Simulation summary

[r2SCAN] rhombohedral perovskite CsGeI3: formation energy = -0.94 eV per atom
[r2SCAN] cubic SrMoO3 (Pm-3m): formation energy = -2.64 eV per atom [experiment: formation enthalpy = -306 kcal/mol (298 K)]
[r2SCAN] MgZnS2 (P-4m2): formation energy = -1.30 eV per atom
[r2SCAN] white tin (Sn): formation energy = 0.13 eV per atom [experiment: Sn (gray, Fd-3m): formation enthalpy = -2 kJ/mol (298.15 K)]
[r2SCAN+rVV10] trigonal POF3 (P-3m1, No. 164): formation energy = -2.67 eV per atom
[r2SCAN] LiGaSiO4 (Imma): formation energy = -2.50 eV per atom
[r2SCAN] cubic NaMoO3 (Pm-3m, No. 221): formation energy = -2.19 eV per atom
[r2SCAN] RbNbO3 (P4mm): formation energy = -2.71 eV per atom
[r2SCAN] CuPt-type InGaP2: formation energy = -0.41 eV per atom